With r2SCAN+rVV10, we obtain for CdMgSr3As2Se2 in R3m, No. 160 a volume per atom of 27.4 Å³/atom.

Calculations on rubidium trimolybdate in Pnma, No. 62 with r2SCAN+U+rVV10 yield a volume per atom of 15.2 Å³/atom.

Calculations on Nb2Sr3O8 in R-3m, No. 166 with G0W0 from r2SCAN yield a theoretical G0W0 band gap of 6.50 eV.

Calculations on HfSeS in R3m, No. 160 with vdW-DF-cx yield a magnetization M of 0.00 Bohr magnetons per atom.

With HSE06+D3, we obtain for copper(II) fluoride in Fmm2, No. 42 a ΔE_f of -1.66 eV atom⁻¹. As measured, CuF2 (P21/c) has a formation enthalpy of -542.7 kJ/mol (298 K).

Calculations on Ga2Ni in Fm-3m, No. 225 with DFT (r2SCAN) yield a ΔE_f of -0.32 eV atom⁻¹.

Calculations on ZnLu2Se4 in Pnma, No. 62 with DFT (r2SCAN) yield a shear modulus of 29 GPa and an elastic modulus (E) of 75 GPa.

Calculations on a (130) slab of LuGe2 in Cmcm, No. 63 with DFT (r2SCAN) yield a work function of 4.10 eV.

With r2SCAN, against HSE06's band edges, we obtain for a H interstitial defect in Cu3AgI4 in Pmn2_1, No. 31 an E_A − E_V of 1.11 eV, a deepest defect energy level (above the VBM or below the CBM, whichever is closer) of 1.11 eV and a defect formation energy of interstitial hydrogen in the +1 charge state for E_F at the top of the valence band of 1.52 eV.

With hybrid DFT (HSE06), we obtain for ScKOF2 in P4/mmm, No. 123 a theoretical min. direct gap of 5.61 eV.

With DFT (r2SCAN), we obtain for Ba2SnAs4 in I-42d a mass density of 5.09 g/cc, a formation energy with respect to competing phases of 58 meV per atom and an atomization energy per atom of 3.50 eV atom⁻¹.

Calculations on a (100) slab of gadolinium aluminate in Pnma, No. 62 with DFT (r2SCAN) yield a surface formation energy of 1.09 J/m^2.